Relaxed structures from a DFT study of CHOH adsorbed on Ir(211) precovered with 12.8 F per nm²

They can include metastable forms and reference structures, such as a clean host or a free molecule. Learned potentials proposed many of the starting structures, and made any amorphous part.

A slab (CF14H2Ir72O), relaxed in rev-vdW-DF2 with the first 36 atoms held:
90
Lattice="10.5678 0 0 -2.1136 10.3543 0 0 0 25" pbc="T T F"
Ir 9.511 0.863 6
Ir 7.397 2.589 6
Ir 5.284 4.314 6
Ir 3.17 6.04 6
Ir 1.057 7.766 6
Ir -1.057 9.492 6
Ir 3.523 0 6.788
Ir 1.409 1.726 6.788
Ir -0.705 3.451 6.788
Ir 7.75 5.177 6.788
Ir 5.636 6.903 6.788
Ir 3.523 8.629 6.788
Ir 5.988 0.863 7.575
Ir 3.875 2.589 7.575
Ir 1.761 4.314 7.575
Ir -0.352 6.04 7.575
Ir 8.102 7.766 7.575
Ir 5.988 9.492 7.575
Ir 0 0 8.363
Ir 8.454 1.726 8.363
Ir 6.341 3.451 8.363
Ir 4.227 5.177 8.363
Ir 2.114 6.903 8.363
Ir 0 8.629 8.363
Ir 2.466 0.863 9.151
Ir 0.352 2.589 9.151
Ir 8.806 4.314 9.151
Ir 6.693 6.04 9.151
Ir 4.579 7.766 9.151
Ir 2.466 9.492 9.151
Ir 7.045 0 9.938
Ir 4.932 1.726 9.938
Ir 2.818 3.451 9.938
Ir 0.705 5.177 9.938
Ir -1.409 6.903 9.938
Ir 7.045 8.629 9.938
Ir 9.495 0.837 10.739
Ir 7.399 2.561 10.707
Ir 5.275 4.306 10.683
Ir 3.157 6.032 10.683
Ir 1.035 7.759 10.709
Ir -1.079 9.472 10.737
Ir 1.411 1.724 11.51
Ir 9.851 3.447 11.514
Ir 7.723 5.156 11.505
Ir 5.619 6.873 11.507
Ir 3.502 8.601 11.503
Ir 1.4 10.335 11.512
Ir 6.002 0.84 12.327
Ir 3.924 2.571 12.282
Ir 1.756 4.33 12.32
Ir -0.395 6.069 12.278
Ir 5.989 9.466 12.348
Ir 8.075 7.768 12.375
Ir 6.333 3.434 13.026
Ir 4.205 5.15 13.008
Ir 2.089 6.889 13.034
Ir 0.062 0.074 13.066
Ir 8.503 1.776 13.057
Ir 0.037 8.678 13.055
Ir 2.526 0.931 13.798
Ir 0.39 2.646 13.8
Ir 8.788 4.335 13.796
Ir 6.651 5.995 13.81
Ir 4.539 7.707 13.803
Ir 2.486 9.466 13.798
Ir 5.018 1.755 14.584
Ir 2.846 3.637 14.626
Ir 0.794 5.233 14.635
Ir 9.084 6.779 14.611
Ir 6.89 8.485 14.639
Ir 4.852 10.231 14.601
F 8.269 1.427 15.107
F -0.262 8.399 15.106
F 8.214 10.058 15.09
F 8.457 3.91 15.643
F 6.19 5.426 15.602
F 2.137 9.033 15.643
F 2.3 0.657 15.689
F 0.156 2.343 15.693
F 4.117 7.196 15.685
F 4.234 3.007 16.046
F 5.859 0.871 16.211
C 2.039 4.66 16.227
F -0.33 5.959 16.204
F 7.941 7.554 16.196
F 5.795 9.302 16.239
H 3.269 6.197 16.371
H 1.464 3.964 16.87
O 2.707 5.537 16.917

A slab (CF14H2Ir72O), relaxed in rev-vdW-DF2 with the first 36 atoms held:
90
Lattice="10.5678 0 0 -2.1136 10.3543 0 0 0 25" pbc="T T F"
Ir 9.511 0.863 6
Ir 7.397 2.589 6
Ir 5.284 4.314 6
Ir 3.17 6.04 6
Ir 1.057 7.766 6
Ir -1.057 9.492 6
Ir 3.523 0 6.788
Ir 1.409 1.726 6.788
Ir -0.705 3.451 6.788
Ir 7.75 5.177 6.788
Ir 5.636 6.903 6.788
Ir 3.523 8.629 6.788
Ir 5.988 0.863 7.575
Ir 3.875 2.589 7.575
Ir 1.761 4.314 7.575
Ir -0.352 6.04 7.575
Ir 8.102 7.766 7.575
Ir 5.988 9.492 7.575
Ir 0 0 8.363
Ir 8.454 1.726 8.363
Ir 6.341 3.451 8.363
Ir 4.227 5.177 8.363
Ir 2.114 6.903 8.363
Ir 0 8.629 8.363
Ir 2.466 0.863 9.151
Ir 0.352 2.589 9.151
Ir 8.806 4.314 9.151
Ir 6.693 6.04 9.151
Ir 4.579 7.766 9.151
Ir 2.466 9.492 9.151
Ir 7.045 0 9.938
Ir 4.932 1.726 9.938
Ir 2.818 3.451 9.938
Ir 0.705 5.177 9.938
Ir -1.409 6.903 9.938
Ir 7.045 8.629 9.938
Ir 9.498 0.845 10.73
Ir 7.388 2.568 10.726
Ir 5.287 4.288 10.708
Ir 3.167 6.02 10.688
Ir 1.044 7.763 10.676
Ir -1.083 9.485 10.715
Ir 1.404 1.718 11.519
Ir -0.699 3.437 11.509
Ir 7.734 5.165 11.513
Ir 5.617 6.889 11.507
Ir 3.509 8.595 11.502
Ir 1.392 10.321 11.505
Ir -0.326 6.031 12.232
Ir 6.003 0.817 12.317
Ir 3.874 2.564 12.307
Ir 5.963 9.498 12.312
Ir 1.793 4.317 12.365
Ir 8.085 7.773 12.361
Ir 4.237 5.151 13.034
Ir 2.101 6.888 12.989
Ir -0.025 8.607 13.025
Ir 0.039 0.053 13.051
Ir 8.515 1.795 13.061
Ir 6.377 3.483 13.054
Ir 2.497 0.845 13.808
Ir 0.414 2.647 13.815
Ir 8.849 4.374 13.784
Ir 6.66 6.042 13.809
Ir 4.551 7.721 13.81
Ir 2.435 9.426 13.801
Ir 4.868 1.595 14.547
Ir 3.003 3.419 14.624
Ir 0.682 5.375 14.553
Ir -1.412 6.972 14.643
Ir 4.788 10.195 14.638
Ir 7.002 8.473 14.695
F 8.195 1.431 15.088
F 6.155 3.112 15.118
F 8.154 10.177 15.1
F 2.14 0.388 15.646
F 4.108 7.18 15.611
F 1.951 8.857 15.586
F 0.164 2.381 15.699
F 8.585 4.063 15.669
F 6.244 5.532 15.693
F 2.26 4.988 15.796
F 5.73 0.675 16.206
F -0.216 6.204 16.215
F 5.808 9.284 16.22
C 8.146 7.792 16.295
F 3.467 2.824 16.404
H 7.033 6.279 16.712
H 8.743 8.603 16.75
O 7.633 6.976 17.168

A slab (CF14H2Ir72O), relaxed in rev-vdW-DF2 with the first 36 atoms held:
90
Lattice="10.5678 0 0 -2.1136 10.3543 0 0 0 25" pbc="T T F"
Ir 9.511 0.863 6
Ir 7.397 2.589 6
Ir 5.284 4.314 6
Ir 3.17 6.04 6
Ir 1.057 7.766 6
Ir -1.057 9.492 6
Ir 3.523 0 6.788
Ir 1.409 1.726 6.788
Ir -0.705 3.451 6.788
Ir 7.75 5.177 6.788
Ir 5.636 6.903 6.788
Ir 3.523 8.629 6.788
Ir 5.988 0.863 7.575
Ir 3.875 2.589 7.575
Ir 1.761 4.314 7.575
Ir -0.352 6.04 7.575
Ir 8.102 7.766 7.575
Ir 5.988 9.492 7.575
Ir 0 0 8.363
Ir 8.454 1.726 8.363
Ir 6.341 3.451 8.363
Ir 4.227 5.177 8.363
Ir 2.114 6.903 8.363
Ir 0 8.629 8.363
Ir 2.466 0.863 9.151
Ir 0.352 2.589 9.151
Ir 8.806 4.314 9.151
Ir 6.693 6.04 9.151
Ir 4.579 7.766 9.151
Ir 2.466 9.492 9.151
Ir 7.045 0 9.938
Ir 4.932 1.726 9.938
Ir 2.818 3.451 9.938
Ir 0.705 5.177 9.938
Ir -1.409 6.903 9.938
Ir 7.045 8.629 9.938
Ir 9.497 0.848 10.746
Ir 7.387 2.57 10.74
Ir 5.291 4.295 10.717
Ir 3.17 6.032 10.686
Ir 1.049 7.76 10.685
Ir -1.082 9.49 10.72
Ir 1.402 1.708 11.522
Ir 9.848 3.436 11.517
Ir 7.735 5.161 11.52
Ir 5.613 6.883 11.504
Ir 3.502 8.607 11.513
Ir 1.39 10.325 11.512
Ir 5.971 0.829 12.317
Ir 3.876 2.562 12.271
Ir 1.752 4.328 12.254
Ir -0.352 6.048 12.301
Ir 8.088 7.744 12.311
Ir 5.961 9.46 12.314
Ir 4.216 5.153 13.034
Ir 2.097 6.882 13.015
Ir -0.018 8.61 13.035
Ir 0.016 0.031 13.107
Ir 8.488 1.765 13.115
Ir 6.367 3.471 13.095
Ir 2.5 0.867 13.818
Ir 0.423 2.652 13.805
Ir 8.856 4.386 13.808
Ir 6.67 6.061 13.815
Ir 4.552 7.747 13.822
Ir 2.447 9.47 13.825
Ir 4.856 1.679 14.58
Ir 2.904 3.562 14.595
Ir 0.821 5.262 14.574
Ir -1.327 6.974 14.573
Ir 6.992 8.552 14.58
Ir 4.854 10.262 14.584
F 8.249 1.45 15.174
F 6.204 3.139 15.192
F 8.217 10.114 15.186
F 4.096 7.184 15.614
F 1.991 8.926 15.609
F 2.144 0.467 15.658
F 0.206 2.373 15.698
F 8.606 4.085 15.687
F 6.266 5.609 15.703
C 3.374 3.969 16.441
H 5.04 5.035 16.353
F -1.23 7.185 16.432
F 6.741 8.232 16.428
F 4.603 9.969 16.434
F 4.609 1.404 16.453
F 0.922 5.39 16.464
O 4.321 4.616 16.969
H 2.655 3.547 17.176

A slab (CF14H2Ir72O), relaxed in rev-vdW-DF2 with the first 36 atoms held:
90
Lattice="10.5678 0 0 -2.1136 10.3543 0 0 0 25" pbc="T T F"
Ir 9.511 0.863 6
Ir 7.397 2.589 6
Ir 5.284 4.314 6
Ir 3.17 6.04 6
Ir 1.057 7.766 6
Ir -1.057 9.492 6
Ir 3.523 0 6.788
Ir 1.409 1.726 6.788
Ir -0.705 3.451 6.788
Ir 7.75 5.177 6.788
Ir 5.636 6.903 6.788
Ir 3.523 8.629 6.788
Ir 5.988 0.863 7.575
Ir 3.875 2.589 7.575
Ir 1.761 4.314 7.575
Ir -0.352 6.04 7.575
Ir 8.102 7.766 7.575
Ir 5.988 9.492 7.575
Ir 0 0 8.363
Ir 8.454 1.726 8.363
Ir 6.341 3.451 8.363
Ir 4.227 5.177 8.363
Ir 2.114 6.903 8.363
Ir 0 8.629 8.363
Ir 2.466 0.863 9.151
Ir 0.352 2.589 9.151
Ir 8.806 4.314 9.151
Ir 6.693 6.04 9.151
Ir 4.579 7.766 9.151
Ir 2.466 9.492 9.151
Ir 7.045 0 9.938
Ir 4.932 1.726 9.938
Ir 2.818 3.451 9.938
Ir 0.705 5.177 9.938
Ir -1.409 6.903 9.938
Ir 7.045 8.629 9.938
Ir 9.504 0.854 10.682
Ir 7.37 2.584 10.708
Ir 5.263 4.296 10.739
Ir 3.155 6.014 10.737
Ir 1.055 7.743 10.709
Ir -1.062 9.477 10.682
Ir 1.385 1.702 11.508
Ir 9.849 3.42 11.505
Ir 7.749 5.161 11.512
Ir 5.632 6.904 11.509
Ir 3.504 8.617 11.512
Ir 1.386 10.332 11.505
Ir 5.962 0.872 12.328
Ir -0.316 6.006 12.284
Ir 8.123 7.766 12.316
Ir 5.961 9.538 12.282
Ir 3.847 2.581 12.351
Ir 1.768 4.287 12.373
Ir 8.438 1.716 13.026
Ir -0.004 8.603 13.028
Ir 8.431 10.331 13
Ir 6.378 3.512 13.06
Ir 4.29 5.252 13.069
Ir 2.155 6.948 13.056
Ir 2.415 0.81 13.808
Ir 0.314 2.536 13.811
Ir 8.829 4.3 13.798
Ir 6.742 6.088 13.803
Ir 4.633 7.837 13.799
Ir 2.438 9.506 13.8
Ir 7.06 0.089 14.583
Ir 4.824 1.623 14.605
Ir 2.704 3.272 14.642
Ir 0.604 5.075 14.61
Ir -1.379 7.009 14.628
Ir 7.215 8.694 14.607
F 6.082 3.212 15.11
F 3.987 4.882 15.093
F 1.946 6.598 15.106
F 1.962 0.24 15.611
F -0.152 1.98 15.602
F 8.48 3.895 15.647
F 2.095 9.078 15.645
F 6.493 5.799 15.749
F 4.417 7.56 15.694
F 6.324 9.926 16.043
F 6.026 0.741 16.209
F 3.718 2.35 16.24
F 1.584 4.115 16.203
F -0.433 6.045 16.191
C 8.431 8.164 16.193
H -1.457 8.965 16.534
H 7.247 6.781 16.818
O 7.848 7.512 17.176
